Computed values

Task: estimate the r2SCAN+rVV10 with independent particles and HSE06's gap, where absorption reaches 1 per μm result for Mo₅Si₃Te₃Se₇S₆ in Pm, No. 6 (gap: HSE06, wavelength: 589, thickness: 500).
Answer: photon energy at which absorption reaches 1 per μm 1.78 eV

Task: estimate the r2SCAN with independent particles and HSE06's gap, where absorption reaches 1 per μm result for Be₂In₂Si₂O₇ in Pc, No. 7 (remark: by direct transitions alone, 0.42 eV above the indirect gap).
Answer: photon energy at which absorption reaches 1 per μm 3.38 eV

Task: estimate the an independent-particle absorption spectrum (r2SCAN, shifted to HSE06's gap) result for ThW₆S₈ (thorium tungsten sulfide) in R3̄, No. 148 (remark: by direct transitions alone, 0.14 eV above the indirect gap).
Answer: photon energy at which absorption reaches 1 per μm 1.48 eV

Task: estimate the r2SCAN with independent particles and HSE06's gap, where absorption reaches 1 per μm result for Ba4Zr3TeO12 in Im-3m (remark: by direct transitions alone, 0.45 eV above the indirect gap).
Answer: photon energy at which absorption reaches 1 per μm 3.21 eV

Task: estimate the r2SCAN with independent particles and HSE06's gap, where absorption reaches 1 per μm result for calcium metaniobate in P3̄, No. 147 (gap: HSE06, wavelength: 589, thickness: 500).
Answer: photon energy at which absorption reaches 1 per μm 5.42 eV

Q: What does r2SCAN+U with independent particles and r2SCAN+U's gap, where absorption reaches 1 per μm give for LiYVWO₆ in R3, No. 146?
A: The photon energy at which absorption reaches 1 per μm is 1.13 eV.

Q: What does r2SCAN+U with independent particles and r2SCAN+U's gap, where absorption reaches 1 per μm give for TiVO₃ (titanium vanadium oxide) in C2/m, No. 12?
A: The photon energy at which absorption reaches 1 per μm is 0.94 eV.

Task: estimate the r2SCAN+U with independent particles and r2SCAN+U's gap, where absorption reaches 1 per μm result for Ba₂CuO₃ (barium copper oxide) in C2/m, No. 12 (remark: by direct transitions alone, 0.03 eV above the indirect gap).
Answer: photon energy at which absorption reaches 1 per μm 0.69 eV

Q: What does r2SCAN+rVV10 with independent particles and HSE06's gap, where absorption reaches 1 per μm give for Li₂Ca₅Si₄S₈ in P3̄m1, No. 164?
A: The photon energy at which absorption reaches 1 per μm is 1.66 eV.

Q: What does r2SCAN with independent particles and HSE06's gap, where absorption reaches 1 per μm give for LuNbO₃ (lutetium niobium oxide) in P2₁, No. 4 (remark: by direct transitions alone, 0.04 eV above the indirect gap)?
A: The photon energy at which absorption reaches 1 per μm is 2.23 eV.

Q: What does r2SCAN with independent particles and HSE06's gap, where absorption reaches 1 per μm give for Mg2AsN3 in Cmc21 (remark: by direct transitions alone, 0.19 eV above the indirect gap)?
A: The photon energy at which absorption reaches 1 per μm is 4.35 eV.

Q: What does r2SCAN+rVV10 with independent particles and HSE06's gap, where absorption reaches 1 per μm give for Ge₅As₄P₂₅ in P1̄, No. 2 (gap: HSE06, wavelength: 589, thickness: 500)?
A: The photon energy at which absorption reaches 1 per μm is 0.90 eV.

Task: estimate the r2SCAN with independent particles and HSE06's gap, where absorption reaches 1 per μm result for Ba2ZrO3(TeO3) in Cm (remark: by direct transitions alone, 0.30 eV above the indirect gap).
Answer: photon energy at which absorption reaches 1 per μm 3.33 eV

Q: What does r2SCAN with independent particles and HSE06's gap, where absorption reaches 1 per μm give for AgUS₃ (silver uranium sulfide) in Pnma, No. 62 (remark: by direct transitions alone, 0.13 eV above the indirect gap)?
A: The photon energy at which absorption reaches 1 per μm is 1.67 eV.

Q: What does r2SCAN+D4 with independent particles and HSE06's gap, where absorption reaches 1 per μm give for Ge₁₉S₂₂ in Amm2, No. 38 (remark: by direct transitions alone, 0.11 eV above the indirect gap)?
A: The photon energy at which absorption reaches 1 per μm is 1.52 eV.

Task: estimate the r2SCAN with independent particles and HSE06's gap, where absorption reaches 1 per μm result for ZnSn₂O₃ (zinc tin oxide) in Cmc2₁, No. 36 (remark: by direct transitions alone, 0.31 eV above the indirect gap).
Answer: photon energy at which absorption reaches 1 per μm 3.14 eV

Q: What does r2SCAN+U with independent particles and r2SCAN+U's gap, where absorption reaches 1 per μm give for iron(II) molybdate in P1̄, No. 2 (gap: own, wavelength: 633, thickness: 200) (remark: by direct transitions alone, 0.12 eV above the indirect gap)?
A: The photon energy at which absorption reaches 1 per μm is 1.40 eV.

Q: What does r2SCAN+rVV10 with independent particles and HSE06's gap, where absorption reaches 1 per μm give for Ga6Sn2GeSe9 in P31m (remark: by direct transitions alone, 0.42 eV above the indirect gap)?
A: The photon energy at which absorption reaches 1 per μm is 1.87 eV.

Q: What does r2SCAN+rVV10 with independent particles and HSE06's gap, where absorption reaches 1 per μm give for Rb2Te2 in Pbam (remark: by direct transitions alone, 0.57 eV above the indirect gap)?
A: The photon energy at which absorption reaches 1 per μm is 1.74 eV.

Q: What does r2SCAN+rVV10 with independent particles and HSE06's gap, where absorption reaches 1 per μm give for InSnAsSe in P3m1, No. 156 (remark: by direct transitions alone, 0.16 eV above the indirect gap)?
A: The photon energy at which absorption reaches 1 per μm is 0.63 eV.

Q: What does r2SCAN with independent particles and HSE06's gap, where absorption reaches 1 per μm give for LaMgZnNbN₄ in P3₁, No. 144 (remark: by direct transitions alone, 0.51 eV above the indirect gap)?
A: The photon energy at which absorption reaches 1 per μm is 3.61 eV.

Task: estimate the r2SCAN with independent particles and G0W0's gap, where absorption reaches 1 per μm result for Ta₂O₃Cl₃ in Pmmm, No. 47 (gap: G0W0, wavelength: 589, thickness: 500) (remark: by direct transitions alone, 0.20 eV above the indirect gap).
Answer: photon energy at which absorption reaches 1 per μm 2.76 eV

Task: estimate the r2SCAN+rVV10 with independent particles and HSE06's gap, where absorption reaches 1 per μm result for K₃BaPr₄CuSeS₈ in Pmm2, No. 25 (remark: 0.92 eV above the gap).
Answer: photon energy at which absorption reaches 1 per μm 1.87 eV

Q: What does r2SCAN+U with independent particles and r2SCAN+U's gap, where absorption reaches 1 per μm give for NbMoO4 in P-421m (remark: by direct transitions alone, 0.06 eV above the indirect gap)?
A: The photon energy at which absorption reaches 1 per μm is 1.66 eV.